r²SCAN+rVV10 predicts that YAl3S6 [P2] has a calculated band gap of 2.61 eV. DFT-HSE06 predicts that Li4Mg3HgHf2O10 [C2, #5] has a calculated band gap of 4.10 eV. r²SCAN+rVV10 predicts that AlHfVO6 [Pna2_1, #33] has a calculated band gap of 2.43 eV. DFT-r2SCAN gives Mg3Co4Ge3 [P21/m] a calculated band gap of 0.00 eV. r²SCAN+rVV10 predicts that Ni2BeAs2 [R3m, #160] (no spin) has a calculated band gap of 0.00 eV. DFT-r2SCAN predicts that Ca2PdTe [Cmcm, #63] has a calculated band gap of 0.00 eV. DFT-r2SCAN gives Fe4Al9 [P4/mmm, #123] a calculated band gap of 0.00 eV. DFT-r2SCAN predicts that CaMn2GeN4 [I-42m, #121] has a calculated band gap of 0.55 eV.